Calculated properties

Crystal, Space group, Functional, Remark, Result
Rb₂TiWN₄, I-4, r2SCAN, -, electron effective mass 0.58 m_e
Ca₂Ir₄ZnSn₃, P-4m2, HSE06, -, density of states within about 0.2 eV of the Fermi level 0.312 states/eV per atom
CsBaAs, P-62m, SevenNet-0 (machine-learned potential), without LO-TO splitting, highest zone-center phonon 104 cm-1
In₃GaP₄, I-42m, PET-OMat-S+D3(BJ) (machine-learned potential), -, elastic constant C44 45.61 GPa; Poisson's ratio (Hill average) 0.290; Vickers hardness (empirical estimate) 5.112 GPa; longitudinal speed of sound in a polycrystal 4.967 km/s; transverse speed of sound in a polycrystal 2.703 km/s; elastic Debye temperature 310.8 K